LDA gives the (100) surface of Mn5Co [Cmmm] (7.0 Å film) (remark: doubtful: it includes the strain energy of another functional's geometry) a surface energy σ of 4.18 J m-2.
LDA gives the (010) facet of Cd3Se2Te [Imm2, No. 44] (13.2 Å thick film) (remark: doubtful: it includes the strain energy of another functional's geometry) a surface energy σ of 0.41 J m-2.
HSE12s gives the (100) facet of LaRh2Si2N [I4/mmm, No. 139] (4.0 Å thick film) (remark: doubtful: it includes the strain energy of another functional's geometry) a surface energy σ of 1.71 J m-2.
PET-OMat-S (machine-learned potential) predicts that the (100) facet of nickel bismuth oxide (NiBiO4) [I4_1md, No. 109] (10.0 Å thick film) has a surface energy σ of 0.51 J m-2.
HSE06 predicts that the (101) facet of titanium vanadium arsenide (TiVAs) [P4/nmm, No. 129] (9.5 Å thick film) (remark: doubtful: it includes the strain energy of another functional's geometry) has a surface energy σ of 2.53 J m-2.
HSE06 predicts that the (101) facet of Sr-Cu-Ga compound SrCu4Ga4 [I4/m, No. 87] (7.9 Å thick film) (remark: doubtful: it includes the strain energy of another functional's geometry) has a surface energy σ of 1.00 J m-2.
r²SCAN gives the (10-11) facet of strontium manganese fluoride (SrMn2F6) [P-31m, No. 162] (10.5 Å thick film) a surface energy σ of 0.48 J m-2.
r²SCAN gives the (10-10) surface of WRu5 [P-62m] (16.3 Å film) a surface energy σ of 3.42 J m-2.